DFT results

TaNbN2 (tantalum niobium nitride) in Imm2, orthorhombic, -3% biaxial strain parallel to (100), zero out-of-plane strain by PBE => calculated band gap 0.00 eV
Ba2Ta2O7 (barium tantalum oxide) in Imma, orthorhombic, under biaxial strain of +2.25% in the (010) plane by r2SCAN => calculated smallest direct gap 3.658 eV